DFT results

YCuIn (space group P63/mmc) by r2SCAN -> C33 93.02 GPa, C44 48.73 GPa, directionally averaged bare plasma frequency 5.025 eV, ω_p (basal plane) 4.043 eV, free-carrier plasma energy in the c direction 6.562 eV, ⟨ρλ⟩ (orientational average) 12.94 10⁻¹⁶ Ω m²
intermetallic BaLa2Zn3 (space group P4/mmm) by PBEsol -> C33 65.01 GPa, C44 29.88 GPa, directionally averaged bare plasma frequency 3.944 eV, ω_p (basal plane) 4.026 eV, free-carrier plasma energy in the c direction 3.773 eV, ⟨ρλ⟩ (orientational average) 16.61 10⁻¹⁶ Ω m²
BaMgCu2P2 (space group P-3m1) by PBEsol -> C33 94.82 GPa, C44 43.92 GPa, isotropic Poisson ratio (VRH) 0.265, isotropic aggregate V_P 5.104 km/s, speed of sound (shear waves, polycrystal) 2.886 km/s, θ_D from the mean sound velocity 363.6 K
Hf2S2SeTe (space group P3m1) by rVV10 -> C33 41.33 GPa, C44 10.05 GPa, isotropic Poisson ratio (VRH) 0.246
NbNi6Ga (space group P-6m2) by PBEsol -> C33 390.1 GPa, C44 60.50 GPa, isotropic Poisson ratio (VRH) 0.333, isotropic aggregate V_P 5.959 km/s, speed of sound (shear waves, polycrystal) 2.985 km/s, θ_D from the mean sound velocity 442.2 K
rubidium gadolinium indium iodide (RbGdIn2I6) (space group R3) by PBEsol -> C33 11.06 GPa, C44 4.29 GPa, maximum spin magnetic moment on a single atom 6.924 Bohr magnetons, isotropic Poisson ratio (VRH) 0.410, isotropic aggregate V_P 1.771 km/s, speed of sound (shear waves, polycrystal) 0.693 km/s
CaAuSb (space group P63mc) by BEEF-vdW -> C33 32.44 GPa, C44 21.91 GPa, isotropic Poisson ratio (VRH) 0.272, isotropic aggregate V_P 3.019 km/s, speed of sound (shear waves, polycrystal) 1.688 km/s, θ_D from the mean sound velocity 188.2 K
HgZn7S7Se (space group P3m1) by PBEsol -> C33 140.3 GPa, C44 24.83 GPa, isotropic Poisson ratio (VRH) 0.320, isotropic aggregate V_P 4.792 km/s, speed of sound (shear waves, polycrystal) 2.465 km/s, θ_D from the mean sound velocity 301.6 K
francium scandium selenide (FrScSe2) (space group P63/mmc) by PBEsol -> C33 92.21 GPa, C44 25.67 GPa, isotropic Poisson ratio (VRH) 0.253, isotropic aggregate V_P 3.515 km/s, speed of sound (shear waves, polycrystal) 2.021 km/s, θ_D from the mean sound velocity 218.2 K
Hf2Zr2CN3 (space group P3m1) by PBEsol -> C33 558.3 GPa, C44 126.3 GPa, isotropic Poisson ratio (VRH) 0.244, isotropic aggregate V_P 6.737 km/s, speed of sound (shear waves, polycrystal) 3.923 km/s, θ_D from the mean sound velocity 568.5 K
WMoVCrC2 (space group P4mm) by PBEsol -> C33 555.4 GPa, C44 145.8 GPa, isotropic Poisson ratio (VRH) 0.253, isotropic aggregate V_P 7.411 km/s, speed of sound (shear waves, polycrystal) 4.259 km/s, θ_D from the mean sound velocity 635.8 K
Ga2AlPSb2 (space group P3m1) by PBEsol -> C33 123.2 GPa, C44 29.32 GPa, isotropic Poisson ratio (VRH) 0.266, Vickers hardness (empirical model) 4.922 GPa, isotropic aggregate V_P 4.652 km/s, speed of sound (shear waves, polycrystal) 2.629 km/s
intermetallic AgIr2Sn2 (space group P-3m1) by PBEsol -> C33 263.8 GPa, C44 49.10 GPa, directionally averaged bare plasma frequency 5.728 eV, ω_p (basal plane) 6.363 eV, free-carrier plasma energy in the c direction 4.177 eV, ⟨ρλ⟩ (orientational average) 10.87 10⁻¹⁶ Ω m²
copper titanium chloride (Cu2TiCl6) (space group R3) by rVV10 -> C33 34.43 GPa, C44 5.05 GPa, isotropic Poisson ratio (VRH) 0.329
intermetallic W4Nb3 (space group I4/mmm) by PBEsol -> C33 431.9 GPa, C44 88.16 GPa, isotropic Poisson ratio (VRH) 0.324, isotropic aggregate V_P 5.204 km/s, speed of sound (shear waves, polycrystal) 2.656 km/s, θ_D from the mean sound velocity 349.0 K
intermetallic RuAuSn4 (space group P4/mmm) by PBEsol -> C33 129.2 GPa, C44 30.36 GPa, directionally averaged bare plasma frequency 4.387 eV, ω_p (basal plane) 4.651 eV, free-carrier plasma energy in the c direction 3.805 eV, ⟨ρλ⟩ (orientational average) 17.94 10⁻¹⁶ Ω m²